DFT results

YClBr2 [C2/m] by LDA => cell volume per atom 31.3 Å3/atom
RuSc2Ca [P4/mmm, tetragonal] by r2SCAN => cell volume per atom 24.1 Å3/atom